{"formula": "Cr³⁺-doped Rb2NaScF6", "xc": "VASP and PySCF (embedded CASSCF)", "⁴T_2 absorption band maximum [eV]": 1.742, "Stokes shift of the ⁴T_2 emission [eV]": 0.326, "emission photon energy [eV]": 1.416}